DFT results

Task: estimate the PBE result for InAl2Sb3 [P3m1, trigonal] (+1.5% uniaxial strain along [1-100], other dimensions held) (remark: without LO-TO splitting).
Answer: highest-frequency Γ mode without LO–TO splitting 305 cm^-1

Task: estimate the SevenNet-0 (machine-learned potential) result for RuNiCuAl3 [Cmcm, orthorhombic] (remark: doubtful: it relaxed to a cell whose proportions differ from the given one's by over 8%; without LO-TO splitting).
Answer: highest-frequency Γ mode without LO–TO splitting 366 cm^-1

Q: What does PET-MAD-S 1.6 (machine-learned potential) give for Mg3Sb2 [P-3m1, trigonal] (remark: without LO-TO splitting)?
A: The highest-frequency Γ mode without LO–TO splitting is 250 cm^-1.

Q: What does PBEsol give for a sheet of BO2N (-1% uniaxial strain in its plane, at right angles to a shortest lattice vector) (remark: without LO-TO splitting)?
A: The highest-frequency Γ mode without LO–TO splitting is 1322 cm^-1.

Q: What does PBEsol give for α-BeSO4 (remark: without LO-TO splitting)?
A: The highest-frequency Γ mode without LO–TO splitting is 1093 cm^-1.

Q: What does PET-OMAD-S (machine-learned potential) give for Al3SbAs2 [P3m1, trigonal] (on the lattice of Ga3SbAs2) (remark: without LO-TO splitting)?
A: The highest-frequency Γ mode without LO–TO splitting is 359 cm^-1.

Q: What does LDA give for SnSiSe4 [C2, monoclinic] (remark: without LO-TO splitting)?
A: The highest-frequency Γ mode without LO–TO splitting is 442 cm^-1.

Q: What does PET-OMat-S (machine-learned potential) give for IrCo2Ni [P-6m2] (remark: without LO-TO splitting)?
A: The highest-frequency Γ mode without LO–TO splitting is 275 cm^-1.

Q: What does PBE+D3(BJ) give for WMoSe4 [P-6m2, hexagonal] (+1.5% biaxial strain in the (0001) plane) (remark: without LO-TO splitting)?
A: The highest-frequency Γ mode without LO–TO splitting is 345 cm^-1.

Q: What does PET-OMat-S (machine-learned potential) give for TaNbV2N4 [Pmm2, orthorhombic] (remark: without LO-TO splitting)?
A: The highest-frequency Γ mode without LO–TO splitting is 707 cm^-1.

Q: What does PET-OMat-S (machine-learned potential) give for Al4GaP7N12 [P3m1, trigonal] (remark: without LO-TO splitting)?
A: The highest-frequency Γ mode without LO–TO splitting is 1008 cm^-1.

Q: What does PET-MAD-S 1.6 (machine-learned potential) give for TiSiO4 [Cmmm] (-3% biaxial strain in the (001) plane) (remark: without LO-TO splitting)?
A: The highest-frequency Γ mode without LO–TO splitting is 931 cm^-1.